Computed values

trigonal Ge3SiI6 (No. 156) / HSE06 / calculated direct band gap 0.64 eV
monoclinic LuThTaO6 (No. 8) / r²SCANh / calculated direct band gap 4.50 eV / density 9.77 g cm⁻³ / decomposition energy ΔE_d (compound minus competing phases) 198 meV/atom
monoclinic Li2HfO3 (lithium hafnate) (No. 15) / r²SCAN / calculated direct band gap 5.03 eV
tetragonal RbAuS2 (No. 127) / HSE06 / calculated direct band gap 2.58 eV